Computed values

Crystal & System & Method & Remark & Lowest single-hop migration barrier [eV] \\
\hline
additional zinc atom in the amorphous Ni$_{55}$W$_{45}$ matrix & relaxation started from the biggest holes in the network, averaged over sites & PBEsol on r2SCAN geometries & the same calculation in r2SCAN missed its lab check; a learned potential made the glass; other atoms move most in some hops; single hops understate the barrier to diffusion & 2.08 \\
additional gallium atom in the amorphous Ru$_{72}$B$_{28}$ matrix & relaxation started from the biggest holes in the network, averaged over sites & PBEsol on r2SCAN geometries & the same calculation in r2SCAN missed its lab check; a learned potential made the glass; other atoms move most in some hops; single hops understate the barrier to diffusion & 1.62 \\